First-principles data

formula & theory & nearest-neighbour O_ads–Ru_surf distance [angstrom] & nearest-neighbour C_ads–Ru_surf distance [angstrom] & O–C bond distance in the adsorbate [angstrom] & longest C–C bond in the adsorbed species [angstrom] \\
\hline
cyclo[CH(O)CHCHCHCHCH] surface species on ruthenium (10-11) & rev-vdW-DF2 & 2.09 & 2.13 & 1.46 & 1.51 \\